{"compound": "trigonal MgCdZnO3", "space_group": "#156", "method": "MN15-L", "mean electron mass [m_e]": 0.21}
{"compound": "rhombohedral Sr2AuAs", "space_group": "#166", "method": "LDA (VWN)", "remark": "doubtful: the gap is so narrow that the bands may be inverted", "mean electron mass [m_e]": 0.18}
{"compound": "tetragonal AgSc4AlSe8", "space_group": "#111", "method": "r²SCAN", "mean electron mass [m_e]": 3.15}
{"compound": "monoclinic Al2Ga2GeAs2Se", "space_group": "#5", "method": "DFT-LDA", "mean electron mass [m_e]": 0.07}
{"compound": "rhombohedral K4AgCl5", "space_group": "#166", "method": "r2SCAN+D3(BJ)-ATM", "mean electron mass [m_e]": 0.65}
{"compound": "trigonal Mg2Hg3Zn3Se8", "space_group": "#156", "method": "HSE", "mean electron mass [m_e]": 0.10}
{"compound": "monoclinic CdHgZn2Se4", "space_group": "#8", "method": "TASK", "mean electron mass [m_e]": 0.13}
{"compound": "trigonal Lu2SSeH2", "space_group": "#164", "method": "WC", "mean electron mass [m_e]": 0.27}